compound  space group  method  remark  net magnetization [μB per atom]
InPO₃  P2₁, #4  vdW-DF3-opt2  -  0.00
DySbO₃  Pnma, #62  r2SCAN meta-GGA  4f moments left out  0.00
ordered LuGa₀.₅Al₀.₅O₃  P2₁/c, #14  HSE06 hybrid DFT  -  0.00
HfSnO₃  Pnma, #62  r2SCAN meta-GGA  -  0.00